Fe$_3$Cr$_8$S$_{16}$ (space group P-4m2, no. 115)
functional: r2SCAN meta-GGA
ρ$_{calc}$: 3.71 g/cm3
E$_{compound}$ − E$_{competing}$ phases: 0 meV atom⁻¹
cohesive energy per atom: 4.23 eV atom⁻¹